compound  space group  case  functional  remark  result
adatom of H on free-standing monolayer WS2 (2H) under 4% biaxial tension  -  -  HSE06 hybrid DFT  -  stable defect charge q (EF = midgap) 1 e; most positive stable charge state 1 e; lowest accessible stable charge state q 0.00 e
clean Pt(111)  -  reaction MoCp2H2 → C10H11Mo* + H* (by C-H scission; MoCp2H2 = bis(cyclopentadienyl)dihydridomolybdenum), 1.07 nm² of surface per supercell  RPBE//r2SCAN+rVV10  r2SCAN+rVV10 missed its lab check on barriers; its electronic state is in doubt  saddle-point energy relative to the isolated reactants -0.14 eV
amorphous ternary oxide containing gallium and zinc in a mole ratio of 1 to 5  -  O atom (neighbours Ga at 1.82 Å (which has 3 O), Zn at 1.91 Å (4 O), Zn at 1.92 Å (4 O); 2.76 Å from the defect) at an O vacancy (charge +1; the missing O was bonded to 2 Ga and 1 Zn; nearest metals Ga at 1.8 Å, Ga at 2.0 Å, Zn at 2.6 Å, Zn at 3.0 Å and Zn at 3.4 Å)  LAK on r2SCAN geometries  not checked against measurements; a learned potential made the glass; this form is never the stable one in HSE06  Fermi contact coupling A_iso of ¹⁷O -61.3 MHz; smallest-magnitude principal value of the ¹⁷O hyperfine tensor -47.5 MHz; ¹⁷O HFC tensor principal value of intermediate magnitude -47.7 MHz; principal ¹⁷O hyperfine coupling constant of largest magnitude -88.6 MHz
InGaZnO4  P2/m, #10  complex of a Li substitutional on Zn and a vacancy on the In sublattice, cation-ordered structure, lowest-energy configuration for each charge state  HSE06 hybrid DFT  the pair may not be bound; the supercell may bias an open shell's anisotropy; not checked against measurements  lowest principal elastic dipole moment at charge -3 and EF = Ev (positive sign: defect expands the lattice) -3.8 eV; middle eigenvalue of the elastic dipole tensor, charge state -3, EF at the valence band maximum (positive for lattice expansion) 0.9 eV; highest elastic dipole principal value for the defect with charge -3, Fermi level at the top of the valence band (expansion positive) 3.9 eV
gas-phase reaction Zn(C2H5)Br → ZnBr + C2H5  -  -  r2SCAN-D4//PBE0-D3(BJ)  not checked against measurements  298 K enthalpy of reaction 261.4 kJ mol⁻¹
e + CH2FCN → F + CH2CN+ + 2e (dissociative ionization, gas phase)  -  parent molecule: fluoroacetonitrile  PBE0-D3(BJ)//ωB97X-D3(BJ)  -  thermochemical onset at 0 K 14.43 eV
reaction NbI5(gas) + 13/2 SiH3Cl(gas) ⟶ NbSi2(solid) + 5/4 SiI4(gas) + 13/4 SiH2Cl2(gas) + 13/2 H2(gas)  -  -  ωB97M(2) with measured sublimation enthalpies and rev-vdW-DF2's formation energy of the solid  the same calculation in ωB97M-V missed its lab check  ΔHr at 298 K -2.88 eV
gaseous EtCOMe  -  name: 2-butanone  CCSD(T)//ωB97X-D3(BJ)  -  vertical IP 9.67 eV; adiabatic ionization energy (AIE) 9.51 eV
Si  -  complex of substitutional Zn and substitutional Zn, charge +1, spin 1/2, about C2h symmetry, nucleus: Si with 4 Si at 2.35 to 2.36 Å, 3.82 Å from the atom with the most spin, mean of 2 alike  PBEsol on HSE06 geometries  probably depends on the cell's size; sensitive to the k-mesh  Voronoi atomic spin population ρ 0.013 electrons
As substituting for In in free-standing monolayer InSe  -  -  r2SCAN+rVV10  -  stable defect charge q (EF = midgap) 0.00 e
defective α-AlF3(01-12) surface with one AlF3 added as an ad-unit  -  reaction Al* + F* + HCl(g) → AlCl* + HF(g) at the added Al atom (originally bonded to 5 F), periodic surface cell, 1.92 nm² in area  r2SCAN+rVV10  not checked against measurements  ΔE_uptake of the ligand 0.32 eV
gas-phase silylation IrCp(CO)2 + SiH4 → Ir(SiH3)(CO)2 + CpH  -  -  ωB97M-V//ωB97X-D3(BJ)  not checked against measurements; a lower saddle may exist  298 K enthalpy of the transition structure for elementary step 2 of 2 on the singlet PES relative to infinitely separated reactants 119.9 kJ mol⁻¹
monoclinic HfO2  -  Al substitutional on Hf, lowest-energy configuration for each charge state  HSE06 hybrid DFT  not checked against measurements  Ω_rel for q = -1 with EF at the valence-band maximum -4.4 Å3; charge-state -1 relaxation volume, Fermi level pinned to the conduction band edge -4.5 Å3; dE_f/dε_∥ ((001) biaxial strain, tension positive, charge state -1, EF = E_VBM) 140 meV/%; strain coefficient of the formation energy for uniaxial stress along [100], tension positive, charge state q = -1, EF = VBM -3 meV/%
cyclo[CH(O)CHCHCHCH]_ad + O_ad → cyclo[CCHCH(O)CHCH]_ad + OH_ad on the (321) surface of Mo  -  -  r2SCAN+rVV10//rev-vdW-DF2  the same calculation in rev-vdW-DF2 missed its lab check  activation energy relative to the separately adsorbed reactants 1.57 eV
e + PH2(NCO) → H + PH(NCO)+ + 2e (dissociative ionization, gas phase)  -  -  CCSD(T)//ωB97X-D3(BJ)  not checked against measurements  thermochemical onset at 0 K 11.75 eV
*CHC(O)CF2O → *CHC(O)CFO + *F over Cu(111)  -  -  RPBE//rev-vdW-DF2  not checked against measurements  reaction energy for separately adsorbed reactants and products -0.90 eV
the reaction CH3C(CH)C(CH2)(CH3)O* + O* → CH3C(C)C(CH2)(CH3)O* + OH* on Ru(0001)  -  -  harmonic transition-state theory on RPBE//rev-vdW-DF2  -  common logarithm of the rate constant of the forward reaction in s⁻¹ per site, at 200 °C and unit coverages 0.1; common logarithm of the rate constant of the forward reaction in s⁻¹ per site, at 300 °C and unit coverages 2.5; common logarithm of the rate constant of the forward reaction in s⁻¹ per site, at 400 °C and unit coverages 4.1; log10 of the site-normalized backward rate constant in s⁻¹ at unit coverages, 300 °C 3.1
gas-phase dissociation ReO2(OMe)⁻ → ReO(OMe)⁻ + O  -  -  ωB97M-V//ωB97X-D3(BJ)  not checked against measurements  0 K dissociation energy 6.84 eV
first transition state in the aqueous cleavage of the Si-Si bond of Si(SiH3)2(OH)-SiH3 (a cluster model of silicon) by water (helped by ethylenediamine)  -  3 further explicit waters, etchant at 1 mol/L, associative path; at this point: Si-O forms and H transfer  ωB97M-V/SMD//B3LYP-D4  -  WBI of the Si–Si bond to the leaving group 0.96; intrinsic atomic orbital partial charge on the central silicon atom 0.52 e; net atomic charge of the leaving Si from IAO population analysis 0.37 e; Wiberg bond index of the forming Si–O bond 0.10
amorphous In-Ga-Zn oxide (In:Ga:Zn = 2:2:1)  -  In atom (bonded to 6 O at 2.05 to 2.36 Å), defect-free, quenched sample 4  r2SCAN meta-GGA  such values missed their lab check, which had only other elements; a learned potential made the glass  QCC C_Q for In-115 77 MHz; asymmetry ηQ of the quadrupole coupling tensor 0.22
amorphous Al2O3 with 7.2 OH/nm²  -  reaction CoCp(CO)2 → Co(CO)2* + C5H5* (CoCp(CO)2 = dicarbonyl(cyclopentadienyl)cobalt), 1.11 nm² of surface per supercell  optB88-vdW//r2SCAN+rVV10  not checked against measurements; one patch of a glass that a learned potential made; other bonds change too; the product is barely a minimum; the slab has a lower form  reaction energy before product desorption, relative to the separated reactants 1.23 eV
HfO2 in the tetragonal P42/nmc structure with Ca replacing 3.12% of the cations, charge-balanced by vacancies on 1.56% of the O sites  -  epitaxial constraint: polar phase (111), biaxial strain -1%, orientation of lowest energy for this phase, 1 SQS, Hf31CaO63  r2SCAN meta-GGA  the same calculation in r2SCAN+rVV10 missed its lab check; the tetragonal cell is distorted, and is tetragonal only on average  mean static dielectric constant at fixed strain 33.0; strain-clamped static relative permittivity normal to the film, c axis at about 55° to the normal 37.0; lowest principal clamped static permittivity ε^S 20.1; intermediate principal value of the clamped static dielectric tensor 34.3; ε_max^S (static, largest principal value) 44.5
zinc blende AlN with Zn on 16.7% of the cation sites and Ta on 8.33% of the cation sites  -  stress-free, one quasi-random Al36Zn8Ta4N48 cell  DFT (PBEsol)  not checked against measurements  cell parameter a 4.449 Å
organosilicate glass (SiCOH) with CH2 as a quarter of its bridges (modelled as Si32C16O48H32)  -  reaction Si-C + HF → Si-F + H-C of one molecule with one Si-C bond, mean over 3 typical bonds  r2SCAN on r2SCAN+rVV10 geometries  the same calculation in r2SCAN+rVV10 missed its lab check on reaction energies; the glass is a bond-switching model  net reaction energy E_rxn (reference: molecule in vacuum and empty glass matrix, negative values favorable) -0.61 eV